First-principles data

When BaSrBiInS5 (Cmc2_1) is calculated with r²SCAN, the mass per unit volume is 4.919 g/cm^3, the mean NN distance is 2.681 Å, the lattice parameter along the a axis is 4.109 Å, the b is 18.28 Å, the unit-cell parameter c is 12.75 Å and the mean interatomic distance between barium and its 8 nearest neighbouring atoms is 3.277 Å.
We ran r²SCAN on InAl2BP4 (R3m) and found that its mass per unit volume is 3.213 g/cm^3, its mean NN distance is 2.249 Å, its lattice parameter along the a axis is 3.798 Å, its unit-cell parameter c is 37.67 Å and its mean distance between the P site and its first-shell neighbors is 2.315 Å.
We ran r²SCAN on SnZn3Se3Te (P3m1) and found that its mass per unit volume is 5.239 g/cm^3, its mean NN distance is 2.548 Å, its lattice parameter along the a axis is 4.059 Å, its unit-cell parameter c is 15.09 Å and its average nearest-neighbor distance at the 4-coordinate Sn site is 3.037 Å.
When RbAu (rubidium auride) (P-6m2) is calculated with HSE, the mass per unit volume is 5.207 g/cm^3, the mean NN distance is 3.566 Å, the lattice parameter along the a axis is 4.866 Å, the unit-cell parameter c is 4.392 Å and the average nearest-neighbor distance at the 6-coordinate Rb site is 3.566 Å. Measurements on RbAu (CsCl type, Pm-3m) find a density of 6.78 g/cm³.
When In5GaP4As2 (P3m1) is calculated with r²SCAN, the mass per unit volume is 4.937 g/cm^3, the mean NN distance is 2.526 Å, the lattice parameter along the a axis is 4.170 Å, the unit-cell parameter c is 20.49 Å and the average nearest-neighbor distance at the 4-coordinate As site is 2.605 Å.
When Ni2CuIn (I-4m2) is calculated with r²SCAN, the mass per unit volume is 9.486 g/cm^3, the mean NN distance is 2.625 Å, the lattice parameter along the a axis is 3.759 Å, the unit-cell parameter c is 7.329 Å and the average nearest-neighbor distance at the 12-coordinate In site is 2.636 Å.
When LiAg (Fd-3m) is calculated with r²SCAN, the mass per unit volume is 5.786 g/cm^3, the mean NN distance is 2.856 Å, the lattice parameter along the a axis is 8.078 Å and the average nearest-neighbor distance at the 12-coordinate Li site is 2.856 Å. Experimentally, LiAg (CsCl type, Pm-3m) has a density of 5.99 g/cm³.
We ran r²SCAN on V4CoAg (P4/mmm) and found that its mass per unit volume is 7.689 g/cm^3, its mean NN distance is 2.536 Å, its lattice parameter along the a axis is 2.577 Å, its unit-cell parameter c is 12.05 Å and its mean distance between the V site and its first-shell neighbors is 2.704 Å.
We ran r²SCAN on Sc4O (Pm-3m) and found that its mass per unit volume is 3.421 g/cm^3, its mean NN distance is 2.471 Å, its lattice parameter along the a axis is 4.564 Å and its mean distance between the Sc site and its first-shell neighbors is 2.912 Å.
When MnIn12 (Im-3) is calculated with GGA-PBEsol, the mass per unit volume is 7.612 g/cm^3, the mean NN distance is 3.067 Å, the lattice parameter along the a axis is 8.551 Å and the average nearest-neighbor distance at the 11-coordinate In site is 3.194 Å.
When TaRhCo (P6_3/mmc) is calculated with GGA-PBEsol, the mass per unit volume is 14.06 g/cm^3, the mean NN distance is 2.499 Å, the lattice parameter along the a axis is 4.217 Å, the unit-cell parameter c is 5.259 Å and the average nearest-neighbor distance at the 14-coordinate Rh site is 2.747 Å.
When Mg4SnS3Se2 (Imm2) is calculated with GGA-PBEsol, the mass per unit volume is 3.908 g/cm^3, the mean NN distance is 2.652 Å, the lattice parameter along the a axis is 3.804 Å, the b is 5.468 Å, the unit-cell parameter c is 19.21 Å and the average nearest-neighbor distance at the 6-coordinate Mg site is 2.691 Å.